Simulation summary

- MgLu$_{2}$SiO$_{6}$ (#148): DFT (PBEsol) formation energy -3.22 eV per atom
- Fe$_{3}$Ge (#223): SCAN (remark: doubtful: it includes the strain energy of another functional's geometry) formation energy -0.15 eV per atom
- LaZr$_{2}$Ru$_{2}$ (#139): PET-OMat-S (machine-learned potential) formation energy -0.33 eV per atom
- In$_{4}$AlP$_{4}$Sb (#44): GAM formation energy 0.01 eV per atom